Calculated properties

crystal & symmetry & system & functional & remark & charge-state transition level (0/-) referenced to the VBM [eV] & charge-state transition level (0/-) under the CBM [eV] \\
\hline
DyPSe3S & No. 2 & Mg incorporated on the Dy sublattice (Mg_Dy) & r²SCAN+rVV10 with HSE06 band edges & further charges may be stable; 4f levels left out & 0.85 & 1.27 \\